Calculated properties

Task: estimate the PBE0-D3(BJ)/SMD//B3LYP-D4 result for the solution-phase Si-Si bond oxidation of SiF3-SiH2F (Si cluster model, oxidizer: H2O2, solvent: water) (3 further explicit waters, etchant at 1 mol/L, multistep oxidation) (remark: this method missed its lab check).
Answer: Gibbs energy of activation at 25 °C taken as the largest increase from the reactants or any preceding minimum 26.6 kJ/mol and log10(k_Eyring/s⁻¹) per bond at 25 °C with 1 mol/L etchant 8.1

Task: estimate the r2SCAN+rVV10 result for the reaction O-H* + Zr(OtBu)4 → O-Zr(OtBu)3* + tBuOH (first ligand exchange) on hydroxylated m-ZrO2(-111) surface with 4.5 nm⁻² of bridging OH (1.33 nm² cell) (remark: charges from the smooth valence density).
Answer: AIM charge of the reacting H atom in the transition structure 0.65 e and AIM charge of the reacting Zr atom in the transition structure 2.67 e

Task: estimate the HSE06 ΔSCF on r2SCAN geometries result for the boron–antimony complex (B_{Ge}–Sb_{Si}) in zinc-blende SiGe (an ordered alloy, charge 0, atom: Sb with 1 B at 2.33 Å and 3 Ge at 2.64 Å, part of the defect) (remark: such values missed their lab check, which had only other elements; one k-point can split like atoms by about 0.3 eV).
Answer: Sb 3d core-level binding energy shift relative to substitutional Sb on the Si site in charge state +1 -0.28 eV

Q: What does rev-vdW-DF2 give for a bilayer of ZrSSe (Se-Zr-S from the bottom) on GaSe midway between AbbA BaC and AbbA CbA stacking (sites lettered from the bottom, anions in capitals, strained to a common lattice) (remark: not checked against measurements; sensitive to the choice of valence shells)?
A: The total energy relative to the AbbA BaC-stacked bilayer is 5.51 meV per unit cell and the vertical separation between the closest atomic planes of neighboring layers is 3.231 Å.

Task: estimate the r2SCAN with half a core hole result for an O atom (of a hydroxyl; neighbours Zn at 1.99 Å (which has 4 O), Zn at 2.13 Å (4 O), Zn at 2.16 Å (5 O); H at 0.987 Å; 0.99 Å from the defect) at interstitial H (charge +1; as a hydroxyl; nearest metals Zn at 2.3 Å, Zn at 2.5 Å, Zn at 2.5 Å, Zn at 2.6 Å and Ga at 2.8 Å) in amorphous In-Ga-Zn oxide (In:Ga:Zn = 2:1:3) (remark: such values missed their lab check; a learned potential made the glass).
Answer: O K-edge absorption onset shift relative to the same atom without the defect 2.00 eV and O K-edge NEXAFS centroid shift referenced to the same atom without the defect 1.33 eV

Q: What does r²SCAN give for diffusion of the pair of substitutional Cl and a vacancy on Si sites along the coincidence interface of tetragonal MoSi2(110) with Ti-terminated TiN(111) (matched at 4:9 surface cells, rotated by 0.1°, TiN strained by 0.9% and 0.6%) (remark: this method missed its lab check; an idealized interface)?
A: The defect segregation energy, E_seg, from the MoSi2 bulk to the boundary (negative for attraction) is -2.49 eV.

Q: What does PBE0-D3(BJ)//ωB97X-D3(BJ) give for the gas-phase ligand exchange GaF3 + SiH(CH3)3 → GaHF2 + SiF(CH3)3 (remark: not checked against measurements)?
A: The enthalpy of reaction at 298 K is -99.2 kJ/mol.

Q: What does r2SCAN+rVV10 give for the reaction Si-O + H2 → Si-H + H-O of one molecule with one Si-O bond in MgSiO3 (amorphous) (at one 1.65 Å bond picked for a low transition state, with the attacked Si bonded to 4 O, and the leaving O to 1 Si and 2 Mg at angles of 93° and 113° to the bond) (remark: not checked against measurements; a learned potential made the glass; the search is unsure in glasses with a metal)?
A: The ΔE(free molecule + empty glass → pre-reaction complex) is 0.10 eV.

Q: What does ωB97X-D3(BJ) give for the pre-reaction complex of the gas-phase protolysis MoOCl3 + N2H4 → MoO(NH2NH)Cl2 + HCl (doublet)?
A: The relative entropy at 298 K and 1 bar (vs. separated reactants) is -183.2 J/(mol K), the Σq_Hirshfeld (atoms of reactant 1) is -0.27 e and the excess of spin-up over spin-down electrons on the first reactant's atoms is 0.99.

Task: estimate the PBEsol result for the band of the bend of OH bonded to two Hf (the higher in wavenumber of 2 such; one mode per cell) at the reacting site before the step O-H* + InMe3 → O-InMe2* + CH4 on hydroxylated monoclinic HfO2(-111), with 2.3 terminal OH and 2.3 bridging OH per nm² (1.3 nm² cell) (remark: not checked against measurements).
Answer: IR intensity per cell with the field normal to the surface 0.0 km/mol

Q: What does RPBE//r2SCAN+rVV10 give for the reaction 1/2 F2(g) → F(surface) on F-covered ZrN(100) at a coverage of 2.4 F atoms/nm², starting from the clean surface (0.84 nm² cell) (remark: not checked against measurements)?
A: The integral reaction energy at this coverage, averaged from zero coverage is -4.71 eV and the ΔEr averaged over the coverage interval starting at 1.2 nm⁻² and ending at this coverage is -4.67 eV.

Task: estimate the PBEsol+SOC + Landauer transport result for Al at the Σ = 5 (310)[001] symmetric tilt grain boundary in bcc W (substituting for W, 6.3 solute atoms per nm²) (remark: the same calculation in r2SCAN missed its lab check on pure metals' clean boundaries; the solute changed the boundary's structure; may not be converged).
Answer: ΔRA relative to the clean boundary 1.38 fΩ m², areal resistance 2.62 fΩ m², average electron reflection coefficient 67.9 % and Landauer G/A 0.2592 ×10¹⁵ S/m²

Q: What does HSE06 on r2SCAN geometries give for an O atom (bonded to 3 Ga; 2.62 Å from the defect) at an O vacancy (charge +2; the missing O was bonded to 1 In and 2 Ga; nearest metals In at 1.8 Å, Ga at 2.2 Å, Ga at 2.5 Å, In at 3.2 Å and Ga at 3.5 Å) in a-InGaZnO (In:Ga:Zn = 1:4:1) (remark: such values missed their lab check; a learned potential made the glass; includes a lasting rearrangement of the glass)?
A: The electric quadrupole coupling constant C_Q of the O-17 nucleus is 6.15 MHz.

Task: estimate the PBE0-D3(BJ) on r2SCAN+rVV10 geometries result for the reaction Si-O + NH3 → Si-NH2 + H-O of one molecule with one Si-O bond in amorphous Y2Si2O7 (mean over 3 typical bonds) (remark: barely checked against measurements; a learned potential made the glass; probably about 0.2 eV too low, to judge by coupled cluster on molecules; the search is unsure in glasses with a metal; at some sites a higher saddle may lie on the way; at some sites it includes the molecule's move from another atom, where it may react more easily; at some sites the H passes by way of another atom).
Answer: reaction barrier measured from the molecule's most stable state beside the bond 1.09 eV

Q: What does a mean-field microkinetic model on optB88-vdW//rev-vdW-DF2 (worse than guessing on published processes) give for thermal ALD of CoSi on Co/Si-terminated CoSi(100) from CoCp2, then SiH3Cl (doses: 10 Pa for 2 s then 100 Pa for 10 s, with 5 s purges) (remark: this model missed its lab check; growth from the precursor alone may be false; the model has no sink for the precursor's carbon, so any that stays limits growth; some by-products' volatility is assumed; self-limited growth, off the film's composition, with solid SiC favoured)?
A: The net Co deposition per ALD cycle at 400 °C is 0.45 atoms/nm² and the net Si deposition per ALD cycle at 400 °C is 0.90 atoms/nm².

Q: What does r2SCAN on HSE06 geometries give for substitutional palladium on the titanium site in rutile titanium dioxide [P42/mnm] (charge +2, spin 1, about Cs symmetry, nucleus: Ti with 6 O at 1.81 to 2.14 Å, 2.14 Å from the atom with the most spin) (remark: not checked against measurements; a lower, rearranged state exists)?
A: The ⁴⁷Ti QCC is 18.6 MHz.